| crystal | space group | system | method | ionization energy [eV] |
|---|---|---|---|---|
| AgBiS2 | R-3m | (11-20) surface, 4.0 Å film | PBEsol | 4.7 |